DFT results

PET-MAD-S 1.6 (machine-learned potential) gives Cu2MgSe2 (space group P-4m2, #115) (uniaxially strained by -0.5% along [100]) a volume of 19.5 A^3/atom.
HSE03 predicts that MgSr3O4 (space group P4/mmm, #123) (at the lattice parameters of Ca3MgO4) has a calculated direct band gap of 4.019 eV.
HSE gives 2H-Ge (+2.4% axial strain along [11-20] at fixed cross-section) (remark: doubtful: the step to a band edge, which was taken from another method's bands, may not hold here) a calculated energy gap of 0.00 eV.
GGA-PBEsol gives Al5V2 (space group P4/mbm, #127) a volume of 15.5 A^3/atom.